DFT results

At the TASK level, interstitial hydrogen near the interface between nitrided SiO2 and 4H-SiC(11-20) (2.3 Å from interface 1 in a-SiO2, bonded to 1 N for q = +1 and to 1 Si for q = -1) (remark: one site in one model; one charge is only metastable; its depth differs with its charge; the same calculation in HSE06 missed its lab check) shows a trap energy ET − EV for the +1/0 transition, with EV of 4H-SiC of 3.74 eV.